DFT results

compound, system, method, electron affinity [eV]
SnS, freestanding sheet, GGA-PBE, 3.1
WTeSe, freestanding sheet, r²SCAN, 3.6
GeTe, freestanding sheet, r²SCAN, 3.3
Ge2SSe, sheet, GGA-PBE, 3.3